Computed values

1. Ta4Cr3 (space group Cmmm, no. 65), tungsten dopant on a tantalum site (W(Ta)) (15-fold site), site fraction 1/16: r2SCAN N(E) within ~0.4 eV of EF 0.774 states/eV per atom
2. ScTiNi (space group P-62m, no. 189): SCAN+rVV10 N(E) within ~0.4 eV of EF 0.796 states/eV per atom
3. V3Co (space group Pm-3n, no. 223), bismuth dopant on a vanadium site (Bi(V)), site fraction 1/24: r2SCAN (remark: doubtful: the average over energy may be far from the value at the Fermi level itself, and can even change the other way) N(E) within ~0.4 eV of EF 0.954 states/eV per atom
4. inverse Heusler Fe2CoGe, palladium dopant on a cobalt site (Pd(Co)), site fraction 1/8: r2SCAN N(E) within ~0.4 eV of EF 0.548 states/eV per atom, DOS spin polarization near EF -22.95 %, net spin magnetisation per cell 44.75 μB, largest local spin magnetic moment μ_spin 2.823 μB
5. Y2Pt4NiAl3 (space group P-4m2, no. 115), neutral aluminum-site vacancy (V(Al)) (8-fold site), 30-atom supercell: PBEsol N(E) within ~0.4 eV of EF 0.555 states/eV per atom
6. ZrIrCuGa (space group F-43m, no. 216): PBEsol N(E) within ~0.4 eV of EF 0.613 states/eV per atom
7. Hf4SnSe8Te2 (space group P3m1, no. 156), bromine dopant on a tellurium site (Br(Te)) (site 1 of 2), site fraction 1/6: r2SCAN N(E) within ~0.4 eV of EF 0.173 states/eV per atom
8. cupric oxide (CuO) (space group P42/mmc, no. 131), fluorine dopant on an oxygen site (F(O)), 12.5% F doping: PBEsol N(E) within ~0.4 eV of EF 0.608 states/eV per atom
9. silicon carbide (SiC) (space group Cm, no. 8): HISS N(E) within ~0.4 eV of EF 0.058 states/eV per atom
10. CaF2-type nickel disilicide: LDA (VWN) N(E) within ~0.4 eV of EF 0.289 states/eV per atom
11. AgSn4 (space group Ccce): LDA (VWN) N(E) within ~0.4 eV of EF 0.476 states/eV per atom
12. RhZnSn (space group F-43m, no. 216), nickel dopant on a zinc site (Ni(Zn)), site fraction 1/8: r2SCAN N(E) within ~0.4 eV of EF 0.502 states/eV per atom